| formula | space group | functional | remark | result |
|---|---|---|---|---|
| F4̄3m InAs(110)/R3m GeTe(112̄0) stack, coincidence cell 2 | - | r2SCAN+rVV10 with HSE06 band edges | - | valence band offset (InAs relative to GeTe) -0.601 eV; conduction band offset (InAs relative to GeTe) -1.02 eV |
| Ia3̄ Gd₂O₃(110)/P3₁21 Te(101̄0) interface | - | r2SCAN+rVV10 | - | interfacial work of separation 0.525 J/m^2; minimum distance across the interface d_min 2.07 Å; interface dipole Δ -1.20 eV |
| I4₁/amd Sn(110)/Fd3̄m La₂Hf₂O₇(110), coincidence cell 2 | - | r2SCAN+rVV10 with HSE06 band edges | this method failed a lab check: a barrier's change between two metals on one substrate | electron barrier height 2.16 eV; hole barrier height 3.75 eV |
| Ca3LaAu2 | P21/m | r2SCAN meta-GGA | - | calculated Eg 0.00 eV |
| Ca₂CdAs₂ | Cm, No. 8 | r2SCAN meta-GGA | - | K0 50 GPa |
| Ir(001)/CaSnO₃(001) interface | - | r2SCAN+rVV10 with HSE06 band edges | - | electron barrier height 0.940 eV |
| TiTe₂/1L-GaTe | - | r2SCAN+rVV10 with HSE06 band edges | this method failed a lab check: a barrier's change between two contacts, against spectra | electron barrier height 1.31 eV; hole barrier height 0.810 eV |
| P6₃/mmc PtSn(101̄0)/Fm3̄m Cu(100) interface, coincidence cell 3 | - | r2SCAN+rVV10 | - | interfacial work of separation 2.08 J/m^2; minimum distance across the interface d_min 2.39 Å; ΔΦ (PtSn relative to Cu) -0.0801 eV |
| Fm3̄m RbI(100)/R3̄ BaSnF₆(101̄0) stack | - | r2SCAN+rVV10 with HSE06 band edges | - | valence band offset (RbI relative to BaSnF₆) 5.21 eV; conduction band offset (RbI relative to BaSnF₆) 2.06 eV |
| Pm3̄m TbMg(100)/Pnma CsPbBr₃(010) interface | - | r2SCAN+rVV10 | - | minimum distance across the interface d_min 2.76 Å; interface dipole Δ -2.16 eV |
| P4mm PbTiO3(100) on Pm-3m CsBr(110) | - | r2SCAN+rVV10 | - | interfacial work of separation 0.619 J/m^2; minimum distance across the interface d_min 2.75 Å; interface dipole Δ 0.731 eV |
| P6₃/mmc AlTi₄N₃(0001)/Pnma CaZrO₃(001) interface | - | r2SCAN+rVV10 | - | minimum distance across the interface d_min 2.02 Å; interface dipole Δ 2.67 eV |
| Ru(0001)/PbWO₄(101) interface | - | r2SCAN+rVV10 | - | interface spacing 2.04 Å |
| Cmcm NiB(110)/P4/nmm LaCuOS(102) interface | - | r2SCAN+rVV10 | this method failed a lab check: work of separation | interfacial work of separation 1.85 J/m^2 |
| F4̄3m CdSe(110)/P4₁2₁2 SiO₂(100) stack | - | r2SCAN+rVV10 with HSE06 band edges | - | valence band offset (CdSe relative to SiO₂) 3.27 eV; conduction band offset (CdSe relative to SiO₂) -2.89 eV |
| P2/c InTaO₄(111̄)/P6₃mc CdSe(101̄0) interface | - | r2SCAN+rVV10 | - | interfacial work of separation 0.588 J/m^2; minimum distance across the interface d_min 2.26 Å; interface dipole Δ 0.151 eV |
| P6₃/mmc Er(0001)/Fm3̄m HfO₂(111) interface | - | r2SCAN+rVV10 | - | minimum distance across the interface d_min 2.16 Å; interface dipole Δ 0.170 eV |
| Fd3̄m Si(100)/R3̄m KHoS₂(101̄1) stack | - | r2SCAN+rVV10 with HSE06 band edges | 4f levels left out | valence band offset (Si relative to KHoS₂) 1.91 eV; conduction band offset (Si relative to KHoS₂) -0.152 eV |
| Fd3̄m Ge(100)/Pm3̄m Mg₃NF₃(100) stack | - | r2SCAN+rVV10 with HSE06 band edges | - | valence band offset (Ge relative to Mg₃NF₃) 3.75 eV; conduction band offset (Ge relative to Mg₃NF₃) -1.06 eV |
| Fm-3m Ag(111) on P21/c BaO2H2(10-1), fit 2 | - | r2SCAN+rVV10 | - | minimum distance across the interface d_min 2.32 Å; interface dipole Δ 1.75 eV |
| I222 Ag₂BaSnSe₄(100)/P4̄m2 Si₃Ge(112) [diamond structure (110)] interface | - | r2SCAN+rVV10 | - | interfacial work of separation 1.25 J/m^2; minimum distance across the interface d_min 2.25 Å; interface dipole Δ -0.159 eV |
| PtSe2 on GaSe | - | r2SCAN+rVV10 | - | binding energy between the layers 13.2 meV Å⁻²; interlayer separation 3.54 Å; interface dipole Δ 0.109 eV |
| R3̄ Mo₃Te₄(101̄1)/C2/c NdNbO₄(110) interface | - | r2SCAN+rVV10 | this method failed a lab check: work of separation | interfacial work of separation 0.584 J/m^2 |
| 1L-Bi₂Te₂Se/1L-PtSeTe | - | r2SCAN+rVV10 | unreliable, as it has next to no gap | binding energy between the layers 14.5 meV Å⁻²; interlayer separation 3.68 Å; interface dipole Δ 0.112 eV |
| I4/mmm Dy₂O₂Te(102)/Pnma Ca₂Ge(001) stack | - | r2SCAN+rVV10 with HSE06 band edges | 4f levels left out | valence band offset (Dy₂O₂Te relative to Ca₂Ge) -1.62 eV; conduction band offset (Dy₂O₂Te relative to Ca₂Ge) -0.642 eV |
| Ho on ZnSe(110) | - | r2SCAN with HSE06 band edges | this method failed a lab check: a barrier's change between two contacts on one III–V crystal; this method failed a lab check: a barrier's change between two nitrides or other such compounds on Si or Ge; 4f levels left out | electron barrier height 0.619 eV; hole barrier height 1.67 eV |
| Ti(101̄0)/1L-MoS₂ | - | r2SCAN+rVV10 | the sheet didn't stay whole | unrelaxed work of separation W_sep 5.34 J/m^2; work function Φ of the contact 3.80 eV; vacuum level shift on adding the 2D layer 1.41 eV |
| P6₃/mmc MoSe₂(0001)/C2/m AlNbO₄(001) stack | - | r2SCAN+rVV10 with HSE06 band edges | - | valence band offset (MoSe₂ relative to AlNbO₄) 3.02 eV; conduction band offset (MoSe₂ relative to AlNbO₄) -0.699 eV |
| I-4 ZnAl2Se4(100) on Fd-3m Si(110), fit 3 | - | r2SCAN+rVV10 | - | interfacial work of separation 1.22 J/m^2; minimum distance across the interface d_min 2.28 Å; interface dipole Δ 1.23 eV |
| Pm-3n Nb3Au(100) on I41/amd TiO2(112) | - | r2SCAN+rVV10 | this method failed a lab check: work of separation | interfacial work of separation 2.56 J/m^2 |
| P63/mmc Zr(0001) on P63/mmc Li3As(10-10), fit 3 | - | r2SCAN+rVV10 with HSE06 band edges | this method failed a lab check: a barrier's change between two metals on one substrate | electron barrier height -0.312 eV; hole barrier height 1.39 eV |
| I4/mcm CuAl₂(110)/R3̄c RhF₃(0001) interface | - | r2SCAN+rVV10 | this method failed a lab check: work of separation | interfacial work of separation 6.99 J/m^2 |